Fm-3m sodium chloride (110) on a Pnma yttrium scandate (100) substrate by r²SCAN+rVV10 with HSE06 band edges -> band offset VBM(NaCl) − VBM(YScO3) -1.44 eV, band offset CBM(NaCl) − CBM(YScO3) -1.05 eV
P213 cobalt monosilicide (100) on a R-3m RbLaS2 (10-14) substrate by r²SCAN+rVV10 -> closest atomic contact across the interface 2.31 angstrom, interface dipole Δ 1.41 eV
cadmium sulfide (10-10) with an erbium monosilicide overlayer by r²SCAN with HSE06 band edges (remark: this method failed a lab check: a barrier's change between two contacts on one III–V crystal; this method failed a lab check: a barrier's change between two nitrides or other such compounds on Si or Ge; 4f levels left out) -> electron Schottky barrier 0.179 eV, hole Schottky barrier 1.98 eV
BaTe2O6 (No. 63) by r2SCAN -> density 6.12 g/cc, energy relative to competing phases -21 meV/atom, cohesive energy Ec 4.30 eV atom⁻¹
Ta0.7Si0.3O2.35/gallium nitride interface by r²SCAN with hybrid band edges (remark: a learned potential made the glass; this method failed a lab check: barrier for electrons) -> conduction band offset (Ta0.7Si0.3O2.35 relative to GaN) 1.46 eV
P41212 tellurium dioxide (100) on a P42/m La2Pd2O5 (111) substrate by r²SCAN+rVV10 -> work of separation 1.20 J/m², closest atomic contact across the interface 2.00 angstrom, interface dipole Δ -0.488 eV
Fm-3m nickel (100) on a P21/m hafnium trisulfide (001) substrate, coincidence cell 2 by r²SCAN+rVV10 -> closest atomic contact across the interface 2.15 angstrom, interface dipole Δ 0.181 eV
Im-3m lithium (111) on a P63/mmc praseodymium (0001) substrate by r²SCAN+rVV10 -> work of separation 1.21 J/m², closest atomic contact across the interface 3.10 angstrom, work function of Li minus that of Pr -0.435 eV
InAs0.75P0.25/In0.75Ga0.25As on In0.6875Ga0.3125As(001) by HSE06 + SOC -> band offset CBM(In0.75Ga0.25As) − CBM(InAs0.75P0.25) -0.0858 eV, band offset VBM(InAs0.75P0.25) − VBM(In0.75Ga0.25As) -0.0443 eV, calculated bandgap of InAs0.75P0.25 0.561 eV, calculated bandgap of In0.75Ga0.25As 0.431 eV
P6/mmm NdGa2 (10-12) on a Fm-3m titanium nitride (100) substrate by r²SCAN+rVV10 -> work of separation 1.66 J/m², closest atomic contact across the interface 2.03 angstrom, work function of NdGa2 minus that of TiN 1.50 eV
I4/mmm titanium hydride (101) on a Fdd2 silver(III) oxide (010) substrate by r²SCAN+rVV10 -> closest atomic contact across the interface 1.68 angstrom, interface dipole Δ -2.13 eV
R-3m MgB9N (0001) on a R-3 ZnPdF6 (01-12) substrate by r²SCAN+rVV10 -> work of separation 4.55 J/m², closest atomic contact across the interface 1.32 angstrom, interface dipole Δ -3.38 eV
Zn0.375Cd0.625Se/Hg0.25Zn0.3125Cd0.4375S0.125Se0.875 on InP(001) by HSE06 + SOC -> band offset CBM(Hg0.25Zn0.3125Cd0.4375S0.125Se0.875) − CBM(Zn0.375Cd0.625Se) -0.342 eV, band offset VBM(Zn0.375Cd0.625Se) − VBM(Hg0.25Zn0.3125Cd0.4375S0.125Se0.875) -0.122 eV, calculated bandgap of Zn0.375Cd0.625Se 1.62 eV, calculated bandgap of Hg0.25Zn0.3125Cd0.4375S0.125Se0.875 1.16 eV
gallium phosphide (110) with a gold overlayer by r²SCAN with HSE06 band edges (remark: this method failed a lab check: a barrier's change between two contacts on one III–V crystal; this method failed a lab check: a barrier's change between two nitrides or other such compounds on Si or Ge) -> electron Schottky barrier 1.46 eV, hole Schottky barrier 0.779 eV; vs measured: Au on GaP: Schottky barrier for electrons 1.3 eV (300 K, n-type, chemically etched surface, I-V), Schottky barrier for holes 0.94 eV (interface Fermi level relative to valence band maximum)
NbMn2Ni9 (No. 123), (1 1 3) surface by r2SCAN -> surface formation energy 2.24 J/m²
R-3m strontium orthovanadate (0001) on a F-43m aluminum arsenide (110) substrate by r²SCAN+rVV10 with HSE06 band edges -> band offset VBM(Sr3V2O8) − VBM(AlAs) -2.66 eV, band offset CBM(Sr3V2O8) − CBM(AlAs) 0.592 eV
ML tin monosulfide supported on tantalum (111) by r²SCAN+rVV10 with HSE06 band edges (remark: the sheet didn't stay whole; this method failed a lab check: a barrier's change between two contacts, against spectra) -> electron Schottky barrier 0.976 eV, hole Schottky barrier 1.16 eV
P-3m1 CaCd2Sb2 (0001) on a P4/nmm lanthanum oxyfluoride (101) substrate by r²SCAN+rVV10 -> work of separation 0.595 J/m², closest atomic contact across the interface 2.30 angstrom, interface dipole Δ 0.981 eV
R-3m PtCoO2(01-12) on Pm-3m HoMg(110) by r²SCAN+rVV10 -> work of separation 3.78 J/m², closest atomic contact across the interface 1.92 angstrom, work function of PtCoO2 minus that of HoMg 1.24 eV
AgSr on amorphous SiO2 by r²SCAN with HSE06 band edges (remark: a learned potential made the glass; doubtful) -> hole Schottky barrier 6.30 eV
Im-3m iron (111) on a Fm-3m potassium hexachloropalladate(IV) (111) substrate by r²SCAN+rVV10 (remark: this method failed a lab check: work of separation) -> work of separation 1.84 J/m²
Fd-3m silicon (111) on a R-3c Al6Ge5 (11-20) substrate by r²SCAN+rVV10 -> work of separation 2.40 J/m², closest atomic contact across the interface 2.37 angstrom, interface dipole Δ 0.427 eV
PdTc/silica by r2SCAN (remark: a learned potential made the glass) -> Φm,eff 4.53 eV, vacuum work function of the separated metal slab 4.53 eV, unrelaxed W_sep 0.560 J/m²
Fm-3m silver (111) on a Pnma lanthanum borate (101) substrate, coincidence cell 3 by r²SCAN+rVV10 -> closest atomic contact across the interface 2.42 angstrom, interface dipole Δ 1.06 eV